Computed values

| crystal | space group | case | theory | result | observed |
|---|---|---|---|---|---|
| beryllium fluoride | No. 214 | - | r2SCAN | density 1.11 g/cm³; energy relative to competing phases 104 meV/atom; cohesive energy Ec 5.25 eV atom⁻¹ | BeF2 (amorphous): density = 1.986 g/cm³ (298 K); BeF2 (phase not stated): cohesive energy = 359.4 kcal/mol (experimental atomization energy per formula unit) |
| Hf₃Os₃Be₂Si | No. 189 | - | r2SCAN | density 14.49 g/cm³; energy relative to competing phases 70 meV/atom; cohesive energy Ec 6.87 eV atom⁻¹; electronic DOS g(EF) 0.38 per eV per atom | - |
| Na2PtHgBi2 | I-42d | no spin | r2SCAN | density 9.00 g/cm³; cohesive energy Ec 2.45 eV atom⁻¹; electronic DOS g(EF) 0.39 per eV per atom | - |
| sodium hafnate | No. 15 | - | r2SCAN | density 6.17 g/cm³; energy relative to competing phases -100 meV/atom; cohesive energy Ec 5.69 eV atom⁻¹ | - |